Calculated properties

We ran GGA-PBEsol on LaNi2GeSb (110) [P4/nmm] (8.6 Å film) and found that its calculated VBM–CBM gap is 0.00 eV.

We ran PET-OMAD-S (machine-learned potential) on La4Sn3 [I-43d] and found that its second-order elastic constant C11 is 83.34 GPa, its second-order elastic constant C12 is 31.06 GPa and its second-order elastic constant C44 is -5.08 GPa.